{"compound": "Ag2CrS2F", "space_group": "P-3m1", "system": "spins parallel", "method": "LDA+U", "net magnetic moment μ [μB per atom]": 0.50}